First-principles data

1. BaTi2O5 (BT2) (Pnma), (010) surface plane, BaTi2O5-terminated, with BaTi2O5 beneath, from the bulk band edges: r2SCAN meta-GGA valence band maximum below the vacuum level 5.87 eV
2. magnesium cadmium selenide (Mg2Cd3Se5) (I-4m2), antisite selenium on the cadmium sublattice, site 2a at 0 0 0, in the growth that favours it most: r2SCAN+rVV10 with HSE06 band edges (remark: further charges may be stable) formation energy ΔEf with the Fermi level at the center of the bandgap 1.70 eV
3. Cu2S3SeSnZn (P1), antimony atom occupying a tin lattice site: r2SCAN with HSE06 band edges PL FWHM (300 K, hole capture, initial charge 0) 0.24 eV
4. CaC2O4 (Pmna), C vacancy, site 4h at 0 0.43 0.93: r2SCAN with HSE06 band edges number of unpaired electrons in the +1 charge state 1, number of unpaired electrons in the 0 charge state 0.00, number of unpaired electrons in the -1 charge state 1
5. As2SSc3 (10-10) surface (P-3m1), terminated by Sc (out of ScAs), with As (out of ScAs) and ScS beneath: r2SCAN meta-GGA perpendicular relaxation of the outermost scandium atoms away from the slab's central plane -0.51 Å
6. NdMg2Pd9 intermetallic (P4/mmm), interchange of one Mg atom and one Nd atom, charge: 0: r2SCAN meta-GGA total energy change on exchanging the positions of two nearby atoms -0.15 eV
7. BiSe2 (bismuth diselenide) (C2/m), missing selenium atom, site 4i at 0.39 0 0.93, in the growth that favours it most: r2SCAN+rVV10 with HSE06 band edges formation energy ΔEf with the Fermi level at the center of the bandgap 0.96 eV
8. ZrMo2O8 (zirconium(IV) molybdate) (C2/m), oxygen self-interstitial: r2SCAN+rVV10 with HSE06 band edges number of unpaired electrons in the +4 charge state 0.00, number of unpaired electrons in the +3 charge state 1, number of unpaired electrons in the +2 charge state 0.00, number of unpaired electrons in the +1 charge state 1, number of unpaired electrons in the 0 charge state 0.00, number of unpaired electrons in the -2 charge state 0.00